Compound; Space group; Case; Method; Remark; Result
tetragonal Sr2RuSnO6; P4/mbm; -; GGA-PBEsol; -; "theoretical density 6.499 g/cc; avg. NN distance r_NN 2.118 Å; unit-cell edge length a 5.524 Å; unit-cell edge length c 8.222 Å"
ordered Cd0.75Zn0.25F2; -; two-dimensional crystal; AM05; doubtful; hole eff. mass (directional harmonic avg.) 5.334 mₑ
HfNiSi; F-43m; -; GGA-PBE; -; V/N 16.1 Å^3/atom
NiAs-type molybdenum mononitride; P63/mmc; -0.5% biaxial strain in the (0001) plane; LDA; -; "average DOS within approximately ±0.2 eV of the Fermi level 0.457 states/eV per atom; Fermi velocity averaged over the Fermi surface 7.085 10⁵ m/s"